Crystal & Space group & Functional & Remark & Mixing enthalpy with respect to Fm$\bar{3}$m PbF$_2$ and Fm$\bar{3}$m BaF$_2$ [meV atom⁻¹] \\
\hline
BaPbF4 & P4/mmm & DFT-PBE & doubtful: it includes the strain energy of another functional's geometry & 5.462 \\